First-principles data

crystal & symmetry & theory & remark & highest Γ-point phonon frequency [cm-1] \\
\hline
AuGaSe$_{2}$ & P4$_{2}$/m, no. 84 & HSE06 hybrid DFT & without LO-TO splitting & 289 \\